Computed values

PET-OMat-S (machine-learned potential) gives Ni4InAl3 in No. 123 a GH of 62.89 GPa, a modulus of elasticity (Hill average) of 164.6 GPa, a C11 of 185.5 GPa, a C12 of 127.3 GPa, a C13 of 113.4 GPa and a C33 of 208.0 GPa.